First-principles data

According to LDA, Na2MgH4 (I4/mmm) (remark: doubtful) has a direction-averaged hole mass m_h (harmonic mean) of 0.934 m_0.

At the r²SCAN level, GaSnBi (I4mm) (+1% biaxial strain in the (100) plane, other dimensions held) shows a computed band gap E_g of 0.00 eV.

According to MACE-MPA-0 (machine-learned potential), monoclinic AgCdGaTe₂Se (Cc, #9) (under biaxial strain of +1.5% in the (100) plane) has a strain energy per atom of 3.085 meV atom⁻¹ and an avg. in-plane stress (+ = tension) of 1.038 GPa.

According to HSE, rhombohedral LiTaS₃ (R3c, #161) has a computed band gap E_g of 1.66 eV.

According to HSE, cubic BaZrF₆ (barium hexafluorozirconate) (Fm3̄m, #225) ((110)-plane biaxial strain: -2.25%, cell clamped out of plane) has a computed band gap E_g of 9.27 eV.

At the rev-vdW-DF2 level, monoclinic ZrSn₂PtSe₈ (P2/m, #10) (pressure: 4 GPa) shows a V/N of 22.9 Å³ per atom.

According to vdW-DF-cx, tetragonal V₄Zn₄Co (I4/mmm, #139) has an electronic density of states near the Fermi level (within about 0.2 eV) of 0.728 states/eV per atom.

At the r²SCAN level, orthorhombic InGa₄AlP₆ (Pmm2, #25) shows a V/N of 21.1 Å³ per atom.

At the LDA level, Tl2LiAlH6 (Fm-3m) shows a k at 193 nm of 2.184.

At the GGA-PBEsol level, Au6InSn2 (C2/m) (+0.75% shear strain between [100] and [010]) shows an electronic density of states near the Fermi level (within about 0.2 eV) of 0.354 states/eV per atom, a strain energy per atom of 0.092 meV atom⁻¹ and a shearing stress (τ) of 0.190 GPa.

According to HSE06+D3(BJ), trigonal Hf₃Ti₂Se₉Te (P3m1, #156) (remark: doubtful: the average over energy may be far from the value at the Fermi level itself, and can even change the other way) has an electronic density of states near the Fermi level (within about 0.4 eV) of 0.160 states/eV per atom.

According to GGA-PBEsol, cubic TaCo₂ (Fd3̄m, #227) (under biaxial strain of +1.5% in the (001) plane) has an electronic density of states near the Fermi level (within about 0.2 eV) of 1.412 states/eV per atom, a spin polarisation near the Fermi level of -19.17 %, a largest on-site spin moment of 0.336 μ_B, a strain energy per atom of 7.400 meV atom⁻¹ and an avg. in-plane stress (+ = tension) of 6.302 GPa.